Within SevenNet-l3i5 (machine-learned potential), ZnTa₃N (space group Cmcm) (P = 6 GPa) is found to have a volume of 14.2 Å³/atom.